Computed values

- YCu4Zn2 (space group I4/mmm): PET-OMat-S (machine-learned potential) lowest optical phonon at the zone centre (negative if imaginary) 97.83 cm⁻¹
- orthorhombic Cd2SnO4: PBEsol lowest optical phonon at the zone centre (negative if imaginary) 73.86 cm⁻¹, mean lattice thermal conductivity at 300 K 6.137 W/(m K), mean lattice thermal conductivity at 300 K with a single isotope of each element 6.194 W/(m K)
- Ga7P3As3Sb (space group R3m): GFN1-xTB (tight binding) lowest optical phonon at the zone centre (negative if imaginary) 23.92 cm⁻¹
- VPtS3Te (space group P3m1): r2SCAN+rVV10 lowest optical phonon at the zone centre (negative if imaginary) 24.62 cm⁻¹
- SnGeSi4 (space group P3m1), +0.8% uniaxial strain along [0001]: PET-MAD-S 1.6 (machine-learned potential) lowest optical phonon at the zone centre (negative if imaginary) 38.60 cm⁻¹
- Ca3In2O6 (space group No. 139): PBEsol lowest optical phonon at the zone centre (negative if imaginary) -158.5 cm⁻¹, mean electronic relative permittivity 4.343, long-wavelength refractive index (mean over directions) 2.084
- RbHgScF6 (space group No. 149), uniaxial strain ε = -2.4% along [11-20]: r²SCAN lowest optical phonon at the zone centre (negative if imaginary) 38.99 cm⁻¹, mean electronic relative permittivity 2.140, long-wavelength refractive index (mean over directions) 1.463
- Ta8Al (space group No. 139), +0.5% biaxial strain parallel to (001): PBEsol lowest optical phonon at the zone centre (negative if imaginary) 59.35 cm⁻¹